{"compound": "hydroxylated α-cristobalite SiO2(101) (single silanols, 4.9 OH/nm²)", "system": "band of the bend of OH bonded to Si (one mode per cell) at the reacting site after the step O-H* + Hf(NEt2)4 → O-Hf(NEt2)3* + HNEt2, 1.6 nm² supercell", "method": "r2SCAN+rVV10", "remark": "not checked against measurements; the product may have lower forms", "infrared intensity per cell for polarization perpendicular to the surface [km/mol]": 17}